DFT results

When the reaction Mo(PF3)3* → Mo(PF3)2* + PF3* on Mo(110) is calculated with rev-vdW-DF2 (remark: this method puts whole depositions too far uphill), the ΔE of reaction with adsorbates at infinite separation is -0.95 eV.

When the etch step *RuO + *F → RuOF(g) (the Ru is an adatom, and takes F from the terrace) on Ru(0001) with 1.0×10¹⁴ cm⁻² F adsorbed on the terrace (in-plane supercell area: 1.01 nm2) is calculated with RPBE//r2SCAN+rVV10 (remark: not checked against measurements; its electronic state is in doubt; the open-shell product is less sure), the ΔE_r for forming the separated products is 3.29 eV.